First-principles data

ordered CdS0.2Se0.8 (#44)
functional: PET-OMat-S (machine-learned potential)
K_0: 46 GPa

HfWC (#156)
functional: DFT (PBE)
K_0: 237 GPa

Sr2SbVO6 (#225)
functional: PET-OMat-S (machine-learned potential)
K_0: 151 GPa

CdInAlO4 (#160)
functional: MACE-MPA-0 (machine-learned potential)
K_0: 144 GPa

In2AlGaS6 (#146)
functional: DFT (PBE)
K_0: 79 GPa

In3SbAs2 (#36)
functional: DFT (PBEsol)
K_0: 51 GPa

ordered SnSe0.25S1.75 (#156)
functional: PET-OMAD-S+D3(BJ) (machine-learned potential)
K_0: 44 GPa

Na2BiSbO4 (#5)
functional: MACE-MPA-0 (machine-learned potential)
K_0: 37 GPa

MgCdZnS3 (C2221)
functional: DFT (PBEsol)
K_0: 65 GPa

Cs3KBr4 (Im-3m)
functional: DFT (PBE)
K_0: 13 GPa

SnSiGeO6 (#1)
functional: SevenNet-0 (machine-learned potential)
K_0: 29 GPa

NbTi3Si2Ge2 (#47)
functional: PET-OMat-S (machine-learned potential)
K_0: 126 GPa

InGaAl2O6 (R3)
functional: MACE-MPA-0 (machine-learned potential)
K_0: 192 GPa

Si8GeCSn6 (#38)
functional: GFN1-xTB (tight binding)
K_0: 79 GPa

Ga2AlAs2Sb (I-4m2)
functional: PET-OMat-S+D3(BJ) (machine-learned potential)
K_0: 62 GPa

In2GaAl3P5N (#157)
functional: SevenNet-0 (machine-learned potential)
K_0: 80 GPa